{"formula": "ordered HfS0.5Se0.5Te", "sg": "P3m1", "xc": "rSCAN", "DOS near EF (about ±0.2 eV) [states/eV per atom]": 0.123}
{"formula": "FeSi-type cobalt monosilicide", "case": "(001) plane strained biaxially by -1.5%", "xc": "PBEsol", "calculated band gap [eV]": 0.00}